Calculated properties

According to DFT-r2SCAN, F on O's site next to Mg on Zr's site in monoclinic ZrO2 [P21/c] (charge -1, on the O site with 3 Zr at 2.05 to 2.16 Å) has an O QTAIM charge (single atom, 3.2 Å from the defect centre, lower-valued of 2 site types there) of -1.37 e, an O QTAIM charge (single atom, 3.2 Å from the defect centre, higher-valued of 2 site types there) of -1.30 e, a Q_O (Bader, single atom at r = 3.3 Å from the defect centre) of -1.36 e, a Q_Zr (Bader, single atom at r = 3.4 Å from the defect centre) of 2.64 e, a Q_O (Bader, single atom at r = 3.5 Å from the defect centre) of -1.36 e and a mean QTAIM charge q(O) of 2 atoms 3.6 Å from the centre of the defect of -1.31 e.
At the DFT-PBEsol level, Pd diffusion in bulk fcc Rh (remark: the same calculation in r2SCAN missed its lab check) shows a substitutional Pd energy relative to the most stable Pd site there of 0.00 eV and an energy of substitutional Pd paired with an Rh-site vacancy, relative to the lowest-energy Pd state there of 1.94 eV.
According to HISS, interstitial C near the a-HfO2/a-In3GaZn2O8 interface (0.9 Å into the amorphous In3GaZn2O8 from interface 2, bonded to 3 O at charge +4, bonded to 1 In + 2 O at charge +2, Fermi level at the VBM of amorphous In3GaZn2O8, against graphite) (remark: one site in one model; includes a wider rearrangement of the stack; not converged with the cell's size; not checked against measurements) has a formation energy of the +3 charge state of -5.65 eV.
According to rev-vdW-DF2, the band of the Si-O stretch of OH bonded to Si (mixed with the bend of OH bonded to Si; the 3rd highest in wavenumber of 3 such; one mode per cell) at the reacting site after the step O-H* + O-Ru(C5H5)* → (O)2Ru* + CpH (earlier: RuCp2 binds at O-H and loses Cp as CpH) on a-SiO2 with 4.1 surface OH sites per nm² (computational cell 1.5 nm² in area) (remark: such values missed their lab check in r2SCAN+rVV10; one small patch, and a learned potential made the glass; the product may have lower forms) has a wave number (harmonic) of 860 cm⁻¹.